[r2SCAN+rVV10 with HSE06 band edges] I41md NbP (101)/Fd-3m Mg2GeO4 (110) stack (remark: this method failed a lab check: a barrier's change between two metals on one substrate): Schottky barrier Φn = 1.36 eV, Schottky barrier Φp = 3.89 eV
[r²SCAN] TaGe2–Cd2SeTe (110) interface: interfacial energy γ = 1.40 J/m²